* NaLiTi2S4 (P2/m, No. 10), 1 + 1 superlattice: mBEEF (remark: doubtful: it includes the strain energy of another functional's geometry) formation energy -1.50 eV/atom
* HfZrNi2Au2Al2 (P3m1, No. 156), 1 + 1 superlattice: PET-OMat-S (machine-learned potential) compression modulus 140 GPa
* MnPd2Ge (Cmcm): MACE-MPA-0 (machine-learned potential) formation energy -0.35 eV/atom
* W4BC (P2/c), 1 + 1 superlattice: DFT-HSE06 DOS within ~0.4 eV of EF 0.343 states/eV per atom
* SnSi4C (Cm, No. 8): DFT-r2SCAN formation energy 0.29 eV/atom
* Ca2Al2Ga2SnGe (Cmmm, No. 65), 1 + 1 superlattice: PET-OMAD-S (machine-learned potential) average volume per atom 20.3 Å³ per atom
* cubic CaTiO3: DFT-r2SCAN (remark: doubtful: two programs disagree under PBEsol) extinction coefficient k at 193 nm 0.956
* AgAsS (Pnma, No. 62): DFT-HSE06 computed VBM–CBM gap 0.65 eV
* Ba2PtAu (R3m, No. 160): DFT-r2SCAN average volume per atom 40.4 Å³ per atom
* LiHg2InS4 (I-4, No. 82): AM05 (remark: doubtful: it includes the strain energy of another functional's geometry) formation energy -0.61 eV/atom
* CuRu4 (C2/m): DFT (LDA) (remark: doubtful: it includes the strain energy of another functional's geometry) formation energy 0.23 eV/atom
* CrHfN2 (I41/amd): SevenNet-l3i5 (machine-learned potential) average volume per atom 10.4 Å³ per atom